Simulation summary

crystal & space group & system & functional & result \\
\hline
Rb2CrF5 & P4/mmm & +1.5% biaxial strain in the (001) plane & DFT-r2SCAN & frequency of the highest optical mode at Γ in the computed cell 619.2 cm^-1; maximum spin magnetic moment on a single atom 2.526 μ_B; E_strain 1.181 meV per atom; avg. in-plane stress (+ = tension) 0.658 GPa \\
Ba2Cd & C2/m & - & PET-MAD-S 1.6 (machine-learned potential) & frequency of the highest optical mode at Γ in the computed cell 91.36 cm^-1 \\
Rh2O3(II)-type Ga₂O₃ & - & - & DFT-PBEsol & frequency of the highest optical mode at Γ in the computed cell 707.9 cm^-1 \\
ordered Hg₀.₂₅Mg₀.₅Zn₀.₂₅Se₀.₂₅Te₀.₇₅ & Amm2 & - & DFT-HSE06 & frequency of the highest optical mode at Γ in the computed cell 280.3 cm^-1; ΔE_mix vs. Amm2 HgZn₃SeTe₃ and Amm2 HgMg₃SeTe₃ 22.95 meV per atom \\
TaNi₂Al & Immm & - & EAM (force field) & frequency of the highest optical mode at Γ in the computed cell 293.5 cm^-1 \\
CsKLi2Cl4 & Cmmm & - & DFT-HSE06 & frequency of the highest optical mode at Γ in the computed cell 215.1 cm^-1 \\
Sn4Si3Ge3 & Cm & - & DFT-PBEsol & frequency of the highest optical mode at Γ in the computed cell 379.3 cm^-1; ΔE_mix vs. C2/m Sn₂Si₃ and C2/m Sn₂Ge₃ 8.073 meV per atom \\
BaSe2O6 & R3 & - & DFT (LDA) & frequency of the highest optical mode at Γ in the computed cell 797.6 cm^-1 \\